* In-Ga-Zn oxide (amorphous, 3:1:1 metal atomic ratio), In atom (neighbours O at 2.05, 2.12, 2.18 and 2.19 Å; H at 1.72 Å; nearest metal In at 3.02 Å; 1.72 Å from the defect) at an O vacancy with one H 2.4 Å away (charge 0; as H on metal; the missing O was bonded to 3 In and 1 Ga; the metals nearest to the vacant site are Ga at 1.6 Å, In at 2.3 Å, In at 2.5 Å, In at 3.6 Å and Ga at 3.8 Å): HSE06 on r²SCAN geometries (remark: not checked against measurements; a learned potential made the glass; it may ionize in a larger cell; this method's Ga and In couplings were 30 to 70% too small in two measured radicals; the isotropic part lacks core polarization; this form is never the stable one in HSE06) isotropic hyperfine interaction with the indium-115 nucleus -122 MHz, smallest-magnitude principal value of the ¹¹⁵In hyperfine tensor -107 MHz, principal value of A(¹¹⁵In) with the second-largest magnitude -126 MHz, largest-magnitude principal value of the ¹¹⁵In hyperfine tensor -132 MHz
* otherwise H-covered 4H-SiC(000-1) with bilayer steps, reaction Si2H6(g) → SiH3* + SiH3* (dissociative adsorption; SiH3 goes to the C atom and SiH3 to the Si atom) at an atom of a step's edge and the lower terrace's nearest (bare Si and bare C), 2.62 nm² cell: r²SCAN+rVV10 interatomic distance of the newly created Si-C bond in the reaction product 1.89 Å, r(Si-Si), bond formed, in the product geometry 2.40 Å